crystal  space group  case  method  remark  result
Si2CGe  P3m1  neutral C vacancy (site 1 of 3), 36-atom cell  GGA-PBEsol  -  density of states N(E) averaged over approximately E_F ± 0.4 eV 0.234 states/eV per atom
TaSi4C5  R3m  neutral C vacancy (site 2 of 5), 40-atom cell  r²SCAN  -  density of states N(E) averaged over approximately E_F ± 0.4 eV 0.156 states/eV per atom
hexagonal FeSe (112̄0)  #194  slab thickness = 7.4 Å  r²SCAN  -  density of states N(E) averaged over approximately E_F ± 0.4 eV 0.822 states/eV per atom; spin polarisation in the vicinity of the Fermi level -20.11 %; highest spin magnetic moment among all atomic sites 3.009 μB
trigonal Ge₃C  #156  neutral Ge vacancy (site 6 of 6), supercell of 32 atoms  AM05  -  density of states N(E) averaged over approximately E_F ± 0.4 eV 0.175 states/eV per atom
trigonal HfTiMo₂S₄Te₄  #156  -  r²SCAN  -  density of states N(E) averaged over approximately E_F ± 0.4 eV 0.366 states/eV per atom
tetragonal RuO₂  #136  Bi substitutional on Ru, x_Bi = 25%  revTPSS  -  density of states N(E) averaged over approximately E_F ± 0.4 eV 0.622 states/eV per atom
orthorhombic LiZnSb  #59  Cd substitutional on Li, (100)-oriented, in-plane biaxial strain of +0.5%, 1 of 8 sites doped  vdW-DF-C09  -  density of states N(E) averaged over approximately E_F ± 0.4 eV 0.137 states/eV per atom
hexagonal MoNbSe₄  #187  W substitutional on Mo, 1 out of 4  GFN1-xTB (tight binding)  doubtful: it relaxed to a cell whose proportions differ from the given one's by over 8%  density of states N(E) averaged over approximately E_F ± 0.4 eV 0.535 states/eV per atom
monoclinic PtPdSi₂  #11  Ge substitutional on Si (site 1 of 2), -3% biaxial strain in the (010) plane (indexed on the ordered cell), 1 in 16  GGA-PBE  -  density of states N(E) averaged over approximately E_F ± 0.4 eV 0.231 states/eV per atom
MoN  P63/mmc  neutral N vacancy, 32-atom cell  r²SCAN  -  density of states N(E) averaged over approximately E_F ± 0.4 eV 0.412 states/eV per atom
cubic KRbWCl₆  #216  Bi substitutional on W, 1 out of 4  GGA-PBEsol  -  density of states N(E) averaged over approximately E_F ± 0.4 eV 0.648 states/eV per atom
monoclinic Be₃Cu  #12  -  GGA-PBE  -  density of states N(E) averaged over approximately E_F ± 0.4 eV 0.158 states/eV per atom
Rh2CoCu3Ni2  Fmm2  -  GGA-PBEsol  -  density of states N(E) averaged over approximately E_F ± 0.4 eV 1.246 states/eV per atom; spin polarisation in the vicinity of the Fermi level -36.20 %; highest spin magnetic moment among all atomic sites 1.688 μB
trigonal AgPd₂AuSn₂  #164  Hg substitutional on Au, 1 out of 6  GGA-PBEsol  -  density of states N(E) averaged over approximately E_F ± 0.4 eV 0.307 states/eV per atom
PdTa2S3Se3  Cm  neutral Ta vacancy (next to 3 S and 4 Se), 27-atom cell  r2SCAN+D3(BJ)  -  density of states N(E) averaged over approximately E_F ± 0.4 eV 0.193 states/eV per atom
TaMoS4  Pmmn  -  PBE+D3(BJ)  doubtful  density of states N(E) averaged over approximately E_F ± 0.4 eV 0.423 states/eV per atom